First-principles data

r2SCAN run on Sn5(PO4)6 in R-3 finished: phosphorus electric field gradient (V_zz) = -1.21 ×10²¹ V/m², (V_xx − V_yy)/V_zz at the P site = 0.95
r2SCAN run on Sc2In3 in P4/m finished: mean atoms-in-molecules (AIM) basin volume for Sc = 13.6 Å^3, mean atoms-in-molecules (AIM) basin volume for In = 28.6 Å^3
r2SCAN run on CaNiRuGa2 in I-4m2 finished: mean atoms-in-molecules (AIM) basin volume for Ca = 13.7 Å^3, mean atoms-in-molecules (AIM) basin volume for Ni = 16.1 Å^3, mean atoms-in-molecules (AIM) basin volume for Ru = 21.5 Å^3, mean atoms-in-molecules (AIM) basin volume for Ga = 18.1 Å^3
r2SCAN run on PuFe2Si2 in C2/m finished: Pu 6d projected DOS at the Fermi level (states/eV per Pu atom) = 0.38, Pu 5f projected DOS at the Fermi level (states/eV per Pu atom) = 1.65, Fe 3d projected DOS at the Fermi level (states/eV per Fe atom) = 0.77, Si 3p projected DOS at the Fermi level (states/eV per Si atom) = 0.14
r2SCAN run on Ca7Pd3 in P6_3mc finished: nearest-neighbour Ca–Pd distance = 2.89 Å
r2SCAN run on Ca2Ir12Si7 in P-6 finished: volume-normalized absorption cross section of a small nanosphere in water (400–700 nm) = 13 μm²/μm³, volume-normalized absorption cross section of a small nanosphere in water (700–1350 nm) = 3.9 μm²/μm³
r2SCAN run on SrRuIn4 in Cmcm finished: volume-normalized absorption cross section of a small nanosphere in water (400–700 nm) = 19 μm²/μm³, volume-normalized absorption cross section of a small nanosphere in water (700–1350 nm) = 5.0 μm²/μm³
r2SCAN run on Ti6IrAu in Pm-3, recoil-free γ-ray resonance absorption by iridium-193 finished: Ir Mössbauer isomer shift with respect to iridium metal = 1.85 mm/s
r²SCAN+rVV10 shifted to the HSE06 gap run on Cs2AgPdCl5 in P4/mmm finished: ordinary refractive index at 589 nm = 2.66, index of refraction for c-polarized light (589 nm) = 1.91
r²SCAN+rVV10 run on (H3S)(BF4) in P-1 finished: hole effective mass m_h* at 19° from the b* axis = 4.2 m0, hole effective mass at 26 degrees from the crystallographic a direction = 5.2 m0, hole eff. mass (17° from [10−1]) = 5.9 m0
r2SCAN run on ScZrCoRu in P4mm finished: highest ν_NQR(Ru) = 5.64 MHz
r2SCAN run on MnPd3Al4 in P4/mmm finished: volume = 14.2 Å³ per atom